Simulation summary

| crystal | symmetry | theory | result |
|---|---|---|---|
| YPS₄ | P-1, #2 | r²SCAN+rVV10 | electron effective mass m_e* at 26° from a 0.65 m_e; conduction-band effective mass 21° off the ac-plane normal 0.91 m_e; electron effective mass in a direction tilted 20 degrees from the c axis 3.7 m_e |
| CaPdAu₆ | P4/mmm, #123 | r²SCAN | average net Bader charge per Ca atom 1.41 e; average net Bader charge per Pd atom 0.04 e; average net Bader charge per Au atom -0.24 e |
| CeYTe3 | Cmcm | r²SCAN+rVV10 | energy above the convex hull 12 meV/atom; atomization energy per atom 4.94 eV atom⁻¹; crystal density 6.11 g/cm3; ΔH_f (incl. SOC) -1.690 eV atom⁻¹ |
| Mg2Rh3Ga | Cmmm | r²SCAN | bandwidth of hyperbolic dispersion 0.00 eV; ⟨ε_2^inter⟩ (800–2500 nm) 20 |
| La₂CuAl₃ | Fmmm, #69 | r²SCAN | first-neighbor distance r(Cu–Al) 2.57 angstrom; first-neighbor distance r(La–Al) 3.28 angstrom |
| LaZnIn | P6₃mc, #186 | r²SCAN | mean atomic volume 25.8 Å³ per atom |
| In₂TiO₅ | Pnma, #62 | r²SCAN | 5s-projected electron count per In site in the occupied bands 0.6; occupied In 5s band center relative to the valence band maximum -4.46 eV; 5p-projected electron count per In site in the occupied bands 0.7; occupied In 5p band center relative to the valence band maximum -2.80 eV; 3d-projected electron count per Ti site in the occupied bands 1.9; occupied Ti 3d band center relative to the valence band maximum -2.85 eV |
| monoclinic CaSi₂O₅ | - | r²SCAN | 3p-projected electron count per Si site in the occupied bands 0.9; occupied Si 3p band center relative to the valence band maximum -5.44 eV; 2p-projected electron count per O site in the occupied bands 5.2; occupied O 2p band center relative to the valence band maximum -3.13 eV |
| HfNiRhIn | F-43m, #216 | r²SCAN | real dielectric function ε_1(633 nm) 3.8; imaginary part of the dielectric function at 633 nm 12 |
| NbBr2Cl2 | Immm | r²SCAN+rVV10 | effective hole mass parallel to a 10 m_e |
| Y₂Fe₂Al | P4/mbm, #127 | r²SCAN | magnetic moment per atom 0.77 μ_B/atom |
| Sc₇Pt₂S₂ | Imm2, #44 | r²SCAN | calculated E_g^SOC 0.00 eV |
| Sc3SiN | P4/mbm | r²SCAN | imaginary part of the dielectric constant due to interband transitions at 3 eV 12; imaginary part of the dielectric constant due to interband transitions at 5 eV 8.2 |
| Nb₄InAlC₂ | P-6m2, #187 | r²SCAN | 4d-projected electron count per Nb site in the occupied bands 4.1; niobium 4d band centre (filled states only, Fermi level at zero) -3.14 eV; 5s-projected electron count per In site in the occupied bands 1.0; indium 5s band centre (filled states only, Fermi level at zero) -6.02 eV; 5p-projected electron count per In site in the occupied bands 2.1; indium 5p band centre (filled states only, Fermi level at zero) -3.35 eV |
| NbOF₃ | Immm, #71 | r²SCAN+rVV10 | energy above the convex hull 96 meV/atom; atomization energy per atom 5.65 eV atom⁻¹; crystal density 4.37 g/cm3 |
| La₂Rh₅InB₂ | P4/mbm, #127 | r²SCAN | bare intraband plasma frequency ħω_p 4.15 eV; unscreened plasma energy (minimum over polarisation directions) 3.66 eV; energy of the lowest plasmon mode 12.72 eV; total solar absorptance of an opaque surface 50 %; T_lum (film thickness 10 nm) 30 %; bandwidth of hyperbolic dispersion 0.00 eV |
| La₂Zn₁₂Al₅ | R-3m, #166 | r²SCAN | average net Bader charge per La atom 1.37 e; average net Bader charge per Zn atom -0.44 e; average net Bader charge per Al atom 0.50 e |
| Zn13Al3 | Amm2 | r²SCAN | elastic stiffness constant C44 15.9 GPa; elastic stiffness constant C55 11.8 GPa; elastic stiffness constant C66 2.7 GPa |
| CsPbRuBr₆ | C2, #5 | r²SCAN+rVV10 | Ru-site μ_spin magnitude (incl. SOC) 0.72 Bohr magnetons; total spin moment (SOC included) 0.99 μB per formula unit |
| KLiY2Te4 | Cmcm | r²SCAN+rVV10 | K-site V_zz 0.88 ×10²¹ V/m²; electric field gradient asymmetry η at the potassium nucleus 0.41; modulus of the potassium nuclear quadrupole coupling e²Qq/h 1.28 MHz; highest ν_NQR(K) 0.657 MHz; Li-site V_zz -0.054 ×10²¹ V/m²; electric field gradient asymmetry η at the lithium nucleus 0.92 |
| CaAgCl₄ | I4₁md, #109 | r²SCAN+rVV10 | effective DOS N_v (T = 300 K) 2.8e+20 cm⁻³; VB1–VB2 splitting in the spin channel of the VBM 0.00 eV; separation of the valence-band edges of the two spin channels 0.36 eV |
| Fr₂Hg₃I₈ | Cm, #8 | r²SCAN+rVV10 | 5d-projected electron count per Hg site in the occupied bands 10; occupied Hg 5d band center relative to the valence band maximum -6.12 eV; 5p-projected electron count per I site in the occupied bands 5.5; occupied I 5p band center relative to the valence band maximum -1.28 eV |
| Ir2S3 | R-3c | r²SCAN | ab-plane effective electron mass 2.0 m_e; m_e*[001] 0.83 m_e |
| PrCoIrO6 | P312 | r²SCAN+U shifted to the HSE06 gap | real part of the refractive index at 589 nm with the electric field perpendicular to c 3.14; refractive index at 589 nm for light polarized along c 3.23 |